First-principles data

Within RPBE on rescaled rev-vdW-DF2 geometries, the Sb_Ni defect 3.3 Å beneath the Ni/Si-terminated (010) surface of NiSi (axes b < a < c) (remark: the same calculation in rev-vdW-DF2 missed its lab check on pure metals; metastable, as a structure with a displaced host atom lies over 1 eV lower) is found to have a substitution energy ΔE_sub (Sb source: SbH3 gas minus 3/2 H2, Ni sink: bulk ferromagnetic Ni) of 3.21 eV and an energy of segregation from the corresponding site 5.0 Å deep to this site (negative if favorable) of -0.17 eV.
Within r2SCAN, Hf substituting for Ni in amorphous Ni50Zr50 (mean over sites) (remark: not checked against measurements; a learned potential made the glass; only 2 sites gave a value) is found to have a ΔE_sub, reference: bulk Hf, bulk Ni of 1.88 eV.
Within r2SCAN, P substituting for Ti in amorphous TiB2 (mean over sites) (remark: not checked against measurements; a learned potential made the glass) is found to have a ΔE_sub, reference: bulk P, bulk Ti of 3.82 eV.
Within BEEF-vdW on rescaled rev-vdW-DF2 geometries, As_Zr in ZrSi2(021) (Si-terminated, site depth 4.3 Å) (axes c < a < b) (remark: the same calculation in rev-vdW-DF2 missed its lab check on pure metals) is found to have a formation energy of substitutional As at the Zr site relative to AsH3(g) − 3/2 H2(g) and Zr(s) of 3.82 eV.
Within rev-vdW-DF2, one Zn atom filling a single Al vacancy in the top atomic layer of the Al-terminated (100) facet of NiAl (remark: this method missed its lab check on pure metals; the clean slab may be magnetic) is found to have a substitution energy of Zn for Al relative to bulk Zn and bulk Al of 0.09 eV.
Within PBEsol on r2SCAN geometries, Na on Zr's site in amorphous Zr41Si11N48 (mean over sites) (remark: not checked against measurements; a learned potential made the glass) is found to have a ΔE_sub, reference: bulk Na, bulk Zr of 2.96 eV.
Within rev-vdW-DF2, one Nb atom replacing one Si atom 0.4 Å under the Si-terminated (10-12) face of NbSi2 (remark: this method missed its lab check on pure metals) is found to have a substitution energy of Nb for Si relative to bulk Nb and bulk Si of 1.72 eV and an energy of segregation from the corresponding site 4.1 Å deep to this site (negative if favorable) of -0.14 eV.
the Ir_Si defect 2.6 Å beneath the Si/Ti-terminated (0001) surface of Ti5Si3 was studied in BEEF-vdW on rescaled rev-vdW-DF2 geometries (remark: the same calculation in rev-vdW-DF2 missed its lab check on pure metals; not fully relaxed), where its substitution energy of Ir for Si relative to bulk Ir and bulk Si equals 0.45 eV.
Within RPBE on rescaled rev-vdW-DF2 geometries, substitutional H on a top-layer Si site of the Ru/Si-terminated CsCl-structure RuSi(110) surface (H sits at the side of the vacancy, whose formation is included) (remark: the same calculation in rev-vdW-DF2 missed its lab check on pure metals) is found to have a substitutional formation energy of H on the Si site relative to ½ H2(g) and bulk Si of 1.59 eV and an energy of segregation from the corresponding site 4.2 Å deep to this site (negative if favorable) of -0.21 eV.
As in place of one Ni atom in the top plane of the ferromagnetic Ni(100) surface was studied in r2SCAN+rVV10 on rescaled rev-vdW-DF2 geometries (remark: the same calculation in rev-vdW-DF2 missed its lab check on pure metals), where its substitution energy ΔE_sub (As source: AsH3 gas minus 3/2 H2, Ni sink: bulk ferromagnetic Ni) equals -2.51 eV and its energy of segregation from the corresponding site 5.2 Å deep to this site (negative if favorable) equals -1.42 eV.
the MnP-type RhSi(011) slab with one Pd-for-Si substitution 2.6 Å from its Si-terminated surface (axes b < a < c) was studied in r2SCAN+rVV10 on rescaled rev-vdW-DF2 geometries (remark: the same calculation in rev-vdW-DF2 missed its lab check on pure metals), where its substitution energy of Pd for Si relative to bulk Pd and bulk Si equals 3.10 eV and its energy of segregation from the corresponding site 4.2 Å deep to this site (negative if favorable) equals -0.12 eV.
Zr in place of one Mo atom 5.2 Å below the Mo(111) surface was studied in r2SCAN+rVV10 on rescaled rev-vdW-DF2 geometries (remark: the same calculation in rev-vdW-DF2 missed its lab check on pure metals), where its substitution energy of Zr for Mo relative to bulk Zr and bulk Mo equals 0.15 eV.
Pt in place of one N atom 0.8 Å below the N-terminated ε-TaN(10-11) surface (Pt relaxes off the site) was studied in r2SCAN+rVV10 on rescaled rev-vdW-DF2 geometries (remark: the same calculation in rev-vdW-DF2 missed its lab check on pure metals), where its E_sub(Pt_N), references solid Pt and gaseous NH3 − 3/2 H2 equals 1.17 eV and its energy of segregation from the corresponding site 4.8 Å deep to this site (negative if favorable) equals -5.97 eV.
Within PBEsol on r2SCAN geometries, Bi substituting for Zr in amorphous Ru50Zr50 (mean over sites) (remark: not checked against measurements; a learned potential made the glass; only 1 site gave a value) is found to have a ΔE_sub, reference: bulk Bi, bulk Zr of 1.33 eV.
La substituting for W in amorphous W50Si20N30 (mean over sites) was studied in RPBE on r2SCAN geometries (remark: not checked against measurements; a learned potential made the glass; the glass settled further at some sites), where its ΔE_sub, reference: bulk La, bulk W equals 0.57 eV.
Pd-doped Rh(100) (one substitutional Pd in the topmost layer) was studied in rev-vdW-DF2 (remark: this method missed its lab check on pure metals), where its substitution energy of Pd for Rh relative to bulk Pd and bulk Rh equals -0.29 eV and its energy of segregation from the corresponding site 3.7 Å deep to this site (negative if favorable) equals -0.56 eV.
Pd_Ti in Al3Ti(110) (Al-terminated, site depth 4.0 Å) was studied in RPBE on rescaled rev-vdW-DF2 geometries (remark: the same calculation in rev-vdW-DF2 missed its lab check on pure metals), where its substitution energy of Pd for Ti relative to bulk Pd and bulk Ti equals -0.11 eV.
In-doped Ru(10-11) (one substitutional In in the topmost layer) was studied in BEEF-vdW on rescaled rev-vdW-DF2 geometries (remark: the same calculation in rev-vdW-DF2 missed its lab check on pure metals), where its formation energy of substitutional In at the Ru site relative to InH3(g) − 3/2 H2(g) and Ru(s) equals -3.37 eV and its energy of segregation from the corresponding site 4.4 Å deep to this site (negative if favorable) equals -2.39 eV.
B on Nb's site in amorphous Ni60Nb40 (mean over sites) was studied in PBEsol on r2SCAN geometries (remark: not checked against measurements; a learned potential made the glass; only 2 sites gave a value), where its ΔE_sub, reference: bulk B, bulk Nb equals 1.24 eV.
Re substituting for Zr in amorphous Zr41Si11N48 (mean over sites) was studied in RPBE on r2SCAN geometries (remark: not checked against measurements; a learned potential made the glass), where its ΔE_sub, reference: bulk Re, bulk Zr equals 3.78 eV.
Within PBEsol on r2SCAN geometries, Pt substituting for Ru in amorphous Ru72B28 (mean over sites) (remark: not checked against measurements; a learned potential made the glass) is found to have a ΔE_sub, reference: bulk Pt, bulk Ru of 0.01 eV.
Within RPBE on rescaled rev-vdW-DF2 geometries, Sc in place of one Cu atom in the top plane of the Cu(111) surface (remark: the same calculation in rev-vdW-DF2 missed its lab check on pure metals) is found to have a substitution energy of Sc for Cu relative to bulk Sc and bulk Cu of -0.47 eV and an energy of segregation from the corresponding site 4.1 Å deep to this site (negative if favorable) of -0.30 eV.
Within rev-vdW-DF2, Ti in place of one Si atom 0.7 Å below the Si/Ti-terminated TiSi(210) surface (axes b < c < a) (remark: this method missed its lab check on pure metals) is found to have a substitution energy of Ti for Si relative to bulk Ti and bulk Si of 2.34 eV and an energy of segregation from the corresponding site 5.0 Å deep to this site (negative if favorable) of -0.29 eV.
Pd-doped Nb(110) (one substitutional dopant, site 2.2 Å below the surface) was studied in BEEF-vdW on rescaled rev-vdW-DF2 geometries (remark: the same calculation in rev-vdW-DF2 missed its lab check on pure metals), where its substitution energy of Pd for Nb relative to bulk Pd and bulk Nb equals -0.20 eV and its energy of segregation from the corresponding site 4.6 Å deep to this site (negative if favorable) equals 0.54 eV.